Calculated properties

## CoNiPd<sub>2</sub>Si<sub>4</sub> (space group Pm, monoclinic), -1% biaxial strain parallel to (001)
PBEsol results
calculated electronic band gap: 0.0 eV

## C<sub>26</sub>H<sub>20</sub>N<sub>2</sub>O<sub>4</sub>S<sub>4</sub> (space group C2/c, monoclinic)
DD-PBE0 results
calculated electronic band gap: 2.4 eV

## NiO<sub>2</sub>Zn (space group R3m, rhombohedral), ↑↓↑↓ spin order
r2SCAN results
calculated electronic band gap: 0.0 eV

## C14H10N4Se4 (space group P-1)
r²SCAN+D3(BJ) results
calculated electronic band gap: 0.0 eV

## VWS3Se (space group P3m1), at 4 GPa
rVV10 results
calculated electronic band gap: 0.0 eV

## GeSeTe (space group I2<sub>1</sub>2<sub>1</sub>2<sub>1</sub>, orthorhombic)
r2SCAN results
calculated electronic band gap: 1.0 eV

## In6GaAs6Sb (space group R3m), +2.4% biaxial strain in the (0001) plane
r2SCAN results
calculated electronic band gap: 0.0 eV

## AlCoIrTi (space group F-43m, cubic)
PBEsol results
calculated electronic band gap: 0.0 eV

## CuGaHgIr (space group I-4m2, tetragonal)
r2SCAN results
calculated electronic band gap: 0.0 eV

## Hg2MgSTe2 (space group I-4m2), +1% biaxial strain in the (110) plane
r2SCAN results
calculated electronic band gap: 0.5 eV

## Cd<sub>2</sub>Mg<sub>4</sub>S<sub>5</sub>Se (space group P3m1, trigonal)
PBE0 results
calculated electronic band gap: 3.0 eV

## AsC<sub>2</sub>SnTa<sub>4</sub> (space group P-6m2, hexagonal), +2.4% (0001) biaxial strain, out-of-plane dimension fixed
PBEsol results
calculated electronic band gap: 0.0 eV

## La<sub>2</sub>NiO<sub>6</sub>V (space group R-3, rhombohedral)
HSE06 results
remark: not the ground state
calculated electronic band gap: 2.7 eV

## C<sub>12</sub>H<sub>24</sub>N<sub>2</sub>Se<sub>2</sub> (space group P-1, triclinic)
HSE06+D3 results
calculated electronic band gap: 2.5 eV

## InN<sub>2</sub>Sc (space group R-3m, rhombohedral), in the YScN<sub>2</sub> lattice
HSE06 results
calculated electronic band gap: 2.5 eV

## Cu<sub>2</sub>Se<sub>2</sub>TeTi (space group Imm2, orthorhombic), +1.5% biaxial strain parallel to (001)
HSE06 results
calculated electronic band gap: 1.2 eV

## LaNi<sub>4</sub>Si (space group Cmmm, orthorhombic)
HSE06 results
calculated electronic band gap: 0.0 eV

## BiNb<sub>2</sub>SbTi<sub>2</sub> (space group I4mm, tetragonal), in the Hf<sub>2</sub>Ti<sub>2</sub>BiSb lattice
TPSS results
calculated electronic band gap: 0.0 eV

## Au<sub>2</sub>PtTi<sub>3</sub> (space group P4/mmm, tetragonal)
HSE06 results
calculated electronic band gap: 0.0 eV

## ScTiNi4Al2 (space group P-6m2)
HSE06 results
calculated electronic band gap: 0.0 eV

## AuIn<sub>2</sub>Ti<sub>3</sub> (space group P4/mmm, tetragonal), +3% (001) biaxial strain, out-of-plane dimension fixed
rMS-RPBEl results
calculated electronic band gap: 0.0 eV

## Fe<sub>7</sub>Sn (space group I4/mmm, tetragonal)
LDA results
calculated electronic band gap: 0.0 eV

## In<sub>2</sub>S<sub>8</sub>Zn<sub>5</sub> (space group I-4m2, tetragonal)
r2SCAN results
calculated electronic band gap: 2.0 eV
lab value: In2S8Zn5 (hexagonal): band gap = 2.84 eV

## FK<sub>3</sub>S (space group Pm-3m, cubic)
LDA results
calculated electronic band gap: 2.6 eV